At the r2SCAN+U+rVV10 level, monoclinic iron(II) iodide (FeI2) (C2/m, monoclinic) shows an electron mass (at 3° from a) of 1.5 m_e, an electron mass (along b) of 1.8 m_e and an electron mass (at 3° from the normal to the ab plane) of 7.7 m_e. At the DFT-r2SCAN level, TiNb2O7 (P1) shows an electron mass (along a) of 0.52 m_e, an electron mass (at 11° from the normal to the ac plane) of 1.4 m_e and an electron mass (at 15° from c) of 2.5 m_e.